Calculated properties

HSE06 run on Ag on Sn's site in free-standing monolayer 1T-SnS2 (remark: such sites, shapes and spins missed their lab check) finished: net spin magnetic moment (q = +2) = 1 Bohr magnetons, d(Ag–S) to the nearest neighbour at q = +2 = 2.40 Å, Bader charge of the Ag atom in charge state +2 = 0.56 e, net spin magnetic moment (q = +1) = 0.0 Bohr magnetons, d(Ag–S) to the nearest neighbour at q = +1 = 2.38 Å, Bader charge of the Ag atom in charge state +1 = 0.55 e
BEEF-vdW on rev-vdW-DF2 geometries run on hydroxylated (0001) surface of α-quartz SiO2 (geminal silanols, 9.7 OH/nm²), ordered monolayer of the aminosilane C16H37NSi (O-H* + R-SiMe2(NMe2) → O-SiMe2R* + HNMe2, R = dodecyl), 2-molecule cell, 2.44 molecules/nm² (remark: not checked against measurements) finished: monolayer formation energy per molecule from the uncoated substrate and the vapor (negative values favorable) = -1.21 eV
PBEsol ΔSCF on r2SCAN+rVV10 geometries run on bare TiSi2 (001) substrate (C54 phase), surface Ti atom (bonded to H and 8 Si; 0.1 Å below the adsorbate-free surface's top heavy atom) beside reacted HCl (split into Cl (on Ti) and H (on Si and Ti)), adsorbate coverage of 0.64 per nm² (remark: its lab check passed, but had no case like this; the thin slab distorts; the surface is metastable, as it has a lower form; includes a rearrangement of the slab; other products may be lower) finished: Ti 2p3/2 binding energy shift relative to the substrate peak = 0.45 eV
r2SCAN run on amorphous In-Zn oxide (In:Zn = 1:1), Zn atom (bonded to 4 O; 2.56 Å from the defect) at interstitial H (charge +1; as a hydroxyl; nearest metals Zn at 2.4 Å, Zn at 2.6 Å, In at 2.6 Å, In at 2.8 Å and In at 3.0 Å) (remark: not checked against measurements; a learned potential made the glass; without the cell's charged background, about 0.2 eV higher per unit of positive charge; with the core hole its sign may differ) finished: initial-state Zn 1s binding energy relative to the average for zinc in the defect-free film = 0.39 eV, Zn 1s binding energy shift in the initial-state approximation, relative to the same atom without the defect = 0.18 eV